DFT results

hydroxylated α-cristobalite SiO2(101) (single silanols, 4.9 OH/nm²), band of the Si-O stretch of OH bonded to La and Si (mixed with the Si-O stretch of OH bonded to Si; one mode per cell) at the reacting site before the step La-O-H* + HfCl4 → La-O-HfCl3* + HCl (earlier: LaCp3 binds at O-H and loses Cp as CpH, then H2O replaces the grafted group's Cp with OH, releasing CpH (twice)), 1.6 nm² cell by r2SCAN+rVV10 (remark: other bonds also changed, which the equation doesn't show) => average bond length for the stretching mode 1.645 Å, k∥ (Cartesian, interatomic, along the bond) 23.9 eV/Å², contribution of the assigned motion to the band 47 %